Calculated properties

We ran r2SCAN on orthorhombic BaIn6 [Cmcm] and found that its colour CIELAB (L*) is 85, its colour CIELAB (a*) is 0.00, its colour CIELAB (b*) is -1 and its colour CIELAB (C*) is 1. When rhombohedral BaMn2(PO4)2 [R-3] is calculated with r2SCAN+U shifted to the HSE06 gap, the refractive index at long wavelengths is 1.73, the electronic permittivity is 3.00, the refractive index at 589 nm is 1.75, the birefringence at long wavelengths is 0.010, the birefringence at 589 nm is 0.010 and the Abbe number is 60. When RbGaAl2I8 [P-3] is calculated with r2SCAN+rVV10, the nearest neighbours (Al–I) is 2.54 Å, the nearest neighbours (Ga–I) is 3.22 Å and the nearest neighbours (Rb–I) is 4.22 Å. We ran r2SCAN on Ta3B2As [P63/mmc] and found that its interband ε2 (3 eV) is 16 and its interband ε2 (5 eV) is 11. When hexagonal MgZrAu [P-62m] is calculated with r2SCAN, the electrons per atom (filled shells, Zr 4d) is 3.2, the band centre from the Fermi level (filled shells, Zr 4d) is -1.77 eV, the electrons per atom (filled shells, Au 5d) is 9.6 and the band centre from the Fermi level (filled shells, Au 5d) is -5.36 eV. We ran r2SCAN on hexagonal Y3Mg4 [P63/m] and found that its field gradient Vzz (Y) is 3.87 ×10²¹ V/m² and its field gradient's asymmetry (Y) is 0.93. When monoclinic RaCmF5 [C2/c] is calculated with r2SCAN, the electron density of states mass is 45 m_e, the effective density of conduction states at 300 K is 7.6e+21 per cm³, the distance to the next conduction band of its spin is 0.00 eV, the hole density of states mass is 30 m_e, the effective density of valence states at 300 K is 4.2e+21 per cm³ and the distance to the next valence band of its spin is 0.00 eV. We ran r2SCAN on tetragonal Ta2NbMo3 [P4/mmm] and found that its bulk modulus is 237 GPa. When hexagonal Ca2Co3O8 [P63mc] is calculated with r2SCAN+U, the mean Bader charge (Ca) is 1.59 e, the mean Bader charge (Co) is 1.67 e and the mean Bader charge (O) is -1.02 e. We ran r2SCAN on Ni6GaSn [P4/mmm] and found that its shear modulus is 88.6 GPa, its Young's modulus is 230 GPa, its Poisson ratio is 0.30, its density is 9.49 g/cm³, its hydrostatic bulk modulus is 193 GPa and its universal anisotropy index is 0.67. We ran r2SCAN+U on orthorhombic CrTaO4 [Cmmm] and found that its mean Bader basin volume (Cr) is 7.8 Å³, its mean Bader basin volume (Ta) is 9.0 Å³ and its mean Bader basin volume (O) is 12.1 Å³. We ran r2SCAN on hexagonal Pr3Ni13B2 [P6/mmm] and found that its mean Bader charge (Pr) is 1.50 e, its mean Bader charge (Ni) is -0.29 e and its mean Bader charge (B) is -0.36 e. We ran r2SCAN shifted to the HSE06 gap on orthorhombic ZnUO4 [Cmmm] and found that its onset of direct absorption at 1 per μm is 3.87 eV, its computed onset above band gap is 0.19 eV, its onset of direct absorption at 10 per μm is 4.24 eV, its direct absorption at 589 nm is 0.00 per μm and its efficiency of an ideal solar cell 0.5 μm thick by direct absorption is 0.2 %. We ran r2SCAN+rVV10 on monoclinic Cs3TlBr6 [P21/c] and found that its volume is 41.4 Å³/atom. We ran r2SCAN+U on Ba2CeFe2O6 [R-3m] and found that its electron density of states mass is 29 m_e, its effective density of conduction states at 300 K is 4e+21 per cm³, its distance to the next conduction band of its spin is 0.04 eV, its hole mass is 4.2 m_e, its hole density of states mass is 3.8 m_e and its effective density of valence states at 300 K is 1.8e+20 per cm³. We ran GW (G0W0@r2SCAN) on tetrarooseveltite (BiAsO4) and found that its computed least direct gap is 5.02 eV, its quasiparticle weight at valence top is 0.78, its quasiparticle weight at conduction bottom is 0.82, its computed band gap with spin-orbit coupling is 4.38 eV and its computed least direct gap with spin-orbit coupling is 4.50 eV. We ran r2SCAN on hexagonal CeMgPt [P-62m] and found that its reflectance (450 nm) is 45 %, its reflectance (550 nm) is 53 %, its reflectance (633 nm) is 59 % and its reflectance (650 nm) is 59 %. We ran r2SCAN+U on CsSr2Cr2F11 [I4/mmm] and found that its elastic constant (C11) is 58.2 GPa, its elastic constant (C12) is 32.6 GPa, its elastic constant (C13) is 46.3 GPa, its elastic constant (C33) is 93.4 GPa, its elastic constant (C44) is 13.7 GPa and its elastic constant (C66) is 31.5 GPa. When Rh3CuAl2 [P4/mmm] is calculated with r2SCAN, the volume is 13.0 Å³/atom. When rhombohedral Li8HgGa2 [R-3m] is calculated with r2SCAN, the colour CIELAB (L*) is 92, the colour CIELAB (a*) is -12, the colour CIELAB (b*) is 35 and the colour CIELAB (C*) is 37. We ran r2SCAN+rVV10 on monoclinic Sb2Se3 [P21/c] and found that its elastic constant (C44) is 11.4 GPa, its elastic constant (C55) is 24.4 GPa, its elastic constant (C66) is 7.8 GPa, its elastic constant (C15) is -0.2 GPa, its elastic constant (C25) is 1.0 GPa and its elastic constant (C35) is -0.9 GPa. When monoclinic NaPdZr2F11 [C2/m] is calculated with r2SCAN, the net magnetic moment is 0.00 μB/atom. We ran r2SCAN on Sc4NiPd [F-43m] and found that its states at the Fermi level per eV per atom of its element (Sc 3d) is 1.41, its states at the Fermi level per eV per atom of its element (Ni 3d) is 0.34 and its states at the Fermi level per eV per atom of its element (Pd 4d) is 0.093. We ran r2SCAN on SrAu2Ga [Pnma] and found that its permittivity at 633 nm (ε1) is -3.8 and its permittivity at 633 nm (ε2) is 15.